## a-Si$_{3}$N$_{4}$ with 4.3 NH$_{2}$/nm² and 4.3 NH/nm², C atom (bonded to 3 H and N; C-N 1.46 Å) of intact adsorbed Hf(NMe2)4, at a coverage of 0.86/nm²
PBEsol ΔSCF on r²SCAN+rVV10 geometries results
remark: its lab check passed, but had no case like this; one small patch, and a learned potential made the glass; the surface is metastable, as it has a lower form; a bond of the surface opens
E$_{B}$(C 1s) (adsorbate-free surface E$_{vac}$ = 0, calibrated to one experimental line): 289.18 eV

## clean (111) surface of platinum, C atom (in CO; bonded to O, and to 3 Pt of the surface) of the adsorbed product of the step Mo(CO)6 → Mo(CO)5* + CO*, at a coverage of 0.94/nm²
RPBE ΔSCF on r²SCAN+rVV10 geometries results
remark: its lab check passed, but had no case like this; the program warned about the relaxation's electronic state; the product may have lower forms
C 1s core-level binding energy (CLBE, Fermi-level reference, aligned to one measured peak): 285.67 eV

## α-cristobalite SiO$_{2}$(101) surface with 4.9 single silanol groups per nm², C atom (in C7H11HfN; bonded to H, 2 C and Hf; one of 5 alike) of the adsorbed product of the step O-Hf(C5H5)(NMe2)2* + H → O-Hf(C5H5)(NMe2)* + HNMe2 (earlier: HfCp(NMe2)3 binds at O-H and loses NMe2 as HNMe2), at a coverage of 0.61/nm²
HSE06 ΔSCF on r²SCAN+rVV10 geometries results
remark: its lab check passed, but had no case like this; the product may have lower forms
E$_{B}$(C 1s) (adsorbate-free surface E$_{vac}$ = 0, calibrated to one experimental line): 289.74 eV

## amorphous Al$_{2}$O$_{3}$ with 7.2 OH groups/nm², C atom (bonded to 2 H and 2 C; C-C 1.48 to 1.52 Å) of intact adsorbed butanal, at a coverage of 0.90/nm²
r²SCAN ΔSCF on r²SCAN+rVV10 geometries results
remark: one small patch, and a learned potential made the glass; the surface is metastable, as it has a lower form; less sure, as electrons probably drifted into a level that the hole pulls down
E$_{B}$(C 1s) (adsorbate-free surface E$_{vac}$ = 0, calibrated to one experimental line): 291.31 eV

## gaseous benzotriazole, C atom (bonded to H and 2 C; C-C 1.38 to 1.41 Å; the lower in binding energy of 2 such), isolated gas-phase molecule
HSE06 ΔSCF on r²SCAN+rVV10 geometries results
C 1s XPS binding energy on the vacuum scale with single-line experimental calibration: 290.52 eV
C 1s binding energy shift relative to C bonded to 4 H in gas-phase CH$_{4}$: -0.32 eV

## clean (111) surface of rhodium, C atom (bonded to H and 2 C, and to Rh of the surface) of intact adsorbed acetylacetone (enol), at a coverage of 1.01/nm²
r²SCAN ΔSCF on r²SCAN+rVV10 geometries results
remark: its lab check passed, but had no case like this
C 1s core-level binding energy (CLBE, Fermi-level reference, aligned to one measured peak): 284.18 eV

## Si(110) surface with each outermost Si atom capped by one H atom, C atom (in C2H5; bonded to 2 H and C, and to Si of the surface) of reacted C2H4 (turned into C2H5 (with H from the slab, on Si)), at a coverage of 0.80/nm²
HSE06 ΔSCF on r²SCAN+rVV10 geometries results
remark: other products may be lower
E$_{B}$(C 1s) (adsorbate-free surface E$_{vac}$ = 0, calibrated to one experimental line): 288.59 eV

## amorphous HfO$_{2}$ with 6.7 OH groups/nm², C atom (bonded to 3 H and N; one of 8 alike) of intact adsorbed Sn(NMe2)4, at a coverage of 0.84/nm²
r²SCAN ΔSCF on r²SCAN+rVV10 geometries results
remark: its lab check passed, but had no case like this; one small patch, and a learned potential made the glass; at best metastable, as a reacted form is lower; a bond of the surface opens
E$_{B}$(C 1s) (adsorbate-free surface E$_{vac}$ = 0, calibrated to one experimental line): 290.44 eV

## bare RuAl(110), C atom (in C11H22HfN3; bonded to 2 C and Hf, and to Al and Ru of the surface) of reacted HfCp(NMe2)3 (split into C11H22HfN3 (on Al and Ru) and H (on Ru)), coverage 1.00 per nm²
PBEsol ΔSCF on r²SCAN+rVV10 geometries results
remark: its lab check passed, but had no case like this; other products may be lower
C 1s core-level binding energy (CLBE, Fermi-level reference, aligned to one measured peak): 283.98 eV

## bare Mo(110), C atom (bonded to 3 H and C; one of 3 alike) of intact adsorbed GaEt3, coverage 0.89 per nm²
PBEsol ΔSCF on r²SCAN+rVV10 geometries results
remark: its lab check passed, but had no case like this; at best metastable, as a reacted form is lower
C 1s core-level binding energy (CLBE, Fermi-level reference, aligned to one measured peak): 284.57 eV

## bare wurtzite ZnO(10$\bar{1}$0) surface, C atom (in C3H9Si; bonded to 3 H and Si; one of 3 alike) of the adsorbed product of the step SiMe3(NMe2) → SiMe3* + NMe2*, at a coverage of 0.75/nm²
r²SCAN ΔSCF on r²SCAN+rVV10 geometries results
remark: its lab check passed, but had no case like this; the product may have lower forms
E$_{B}$(C 1s) (adsorbate-free surface E$_{vac}$ = 0, calibrated to one experimental line): 289.47 eV

## clean (111) surface of copper, C atom (bonded to 3 H and C) of intact adsorbed BuNH2, at a coverage of 1.14/nm²
RPBE ΔSCF on r²SCAN+rVV10 geometries results
remark: its lab check passed, but had no case like this; the hole is probably overscreened in this small cell
C 1s core-level binding energy (CLBE, Fermi-level reference, aligned to one measured peak): 285.00 eV

## bare ($\bar{1}$11) surface of monoclinic ZrO$_{2}$, C atom (bonded to 3 H and N; C-N 1.46 Å) of intact adsorbed Hf(NMe2)4, at a coverage of 0.75/nm²
HSE06 ΔSCF on r²SCAN+rVV10 geometries results
remark: its lab check passed, but had no case like this
E$_{B}$(C 1s) (adsorbate-free surface E$_{vac}$ = 0, calibrated to one experimental line): 290.72 eV

## bare TaC(100)
RPBE ΔSCF on r²SCAN+rVV10 geometries results
remark: its lab check passed, but had no case like this
bulk C 1s core-level BE (interior component, zero at the Fermi level, one-line calibration to experiment): 283.21 eV

## bare diamond(100), with symmetric dimers (2×1), surface C atom (bonded to 4 C; 1.7 Å below the surface's top heavy atom; one of 8 alike)
r²SCAN ΔSCF on r²SCAN+rVV10 geometries results
C 1s XPS binding energy on the vacuum scale with single-line experimental calibration: 290.50 eV

## Ru(0001), with a quarter layer of O in hcp hollows (2×2), C atom (in CF; bonded to F, and to 3 Ru of the surface) of reacted CF2 (split into CF (on Ru) and F (on Ru)), coverage 0.99 per nm²
r²SCAN ΔSCF on r²SCAN+rVV10 geometries results
remark: its lab check passed, but had no case like this; other products may be lower
C 1s core-level binding energy (CLBE, Fermi-level reference, aligned to one measured peak): 284.97 eV

## clean (111) surface of palladium, C atom (in C3H9Si; bonded to 3 H and Si; one of 3 alike) of the adsorbed product of the step SiMe3(NMe2) → SiMe3* + NMe2*, at a coverage of 0.95/nm²
PBEsol ΔSCF on r²SCAN+rVV10 geometries results
remark: its lab check passed, but had no case like this; the product may have lower forms
C 1s core-level binding energy (CLBE, Fermi-level reference, aligned to one measured peak): 283.36 eV

## TaC(001)/monoclinic HfO$_{2}$(001)/TaC(001), C atom (bonded to 5 Ta at 2.16 to 2.31 Å; in the electrode's outer plane) in a stack
PBEsol ΔSCF on r²SCAN geometries results
remark: atoms' shifts narrowly missed their lab check; one small model of the interface
C 1s core-electron binding energy (CEBE) from the Fermi level, with one-line calibration to experiment: 282.73 eV
C 1s CLS vs. mean BE inside the electrode: -0.61 eV
initial-state C 1s CLS (vs. electrode interior average): -0.51 eV
final-state effect on the carbon 1s binding energy relative to the average inside the electrode: -0.10 eV

## clean NiSi(010) surface (indexed in Pnma with b as the shortest axis), C atom (in CH2F; bonded to 2 H and F, and to Si of the surface) of reacted CH2F2 (split into CH2F (on Si) and F (on Si)), at a coverage of 0.89/nm²
r²SCAN ΔSCF on r²SCAN+rVV10 geometries results
remark: its lab check passed, but had no case like this; the thin slab distorts; the surface is metastable, as it has a lower form; other products may be lower
C 1s core-level binding energy (CLBE, Fermi-level reference, aligned to one measured peak): 285.47 eV

## amorphous InGaZnO4 with 6.9 OH per nm², C atom (bonded to H and 2 C) of intact adsorbed hexafluoroacetylacetone (enol), coverage 0.86 per nm²
r²SCAN ΔSCF on r²SCAN+rVV10 geometries results
remark: its lab check passed, but had no case like this; one small patch, and a learned potential made the glass; the surface is metastable, as it has a lower form; at best metastable, as a reacted form is lower; a bond of the surface opens
E$_{B}$(C 1s) (adsorbate-free surface E$_{vac}$ = 0, calibrated to one experimental line): 289.54 eV

## TiN(100) (clean surface), C atom (bonded to H and 2 C; one of 5 alike) of intact adsorbed PhSH, at a coverage of 0.86/nm²
PBEsol ΔSCF on r²SCAN+rVV10 geometries results
remark: its lab check passed, but had no case like this
C 1s core-level binding energy (CLBE, Fermi-level reference, aligned to one measured peak): 285.04 eV

## (2×2) phase of fcc-site O on Ir(111) at 1/4 ML coverage, C atom (bonded to H, 2 C and Ru, and to Ir of the surface) of intact adsorbed RuCp2, at a coverage of 0.98/nm²
PBEsol ΔSCF on r²SCAN+rVV10 geometries results
remark: its lab check passed, but had no case like this; partly dissociated, with a bond stretched by over 18%
C 1s core-level binding energy (CLBE, Fermi-level reference, aligned to one measured peak): 285.13 eV

## bare C54-TiSi2(001), C atom (bonded to O and 2 C) of intact adsorbed acetylacetone (enol), coverage 0.64 per nm²
r²SCAN ΔSCF on r²SCAN+rVV10 geometries results
remark: its lab check passed, but had no case like this; the thin slab distorts; the surface is metastable, as it has a lower form
C 1s core-level binding energy (CLBE, Fermi-level reference, aligned to one measured peak): 286.22 eV

## NiAl(110) (clean surface), C atom (in CF2; bonded to 2 F, and to Ni of the surface) of reacted CF3 (split into CF2 (on Ni) and F (on Al)), at a coverage of 1.08/nm²
RPBE ΔSCF on r²SCAN+rVV10 geometries results
remark: its lab check passed, but had no case like this; other products may be lower
C 1s core-level binding energy (CLBE, Fermi-level reference, aligned to one measured peak): 287.14 eV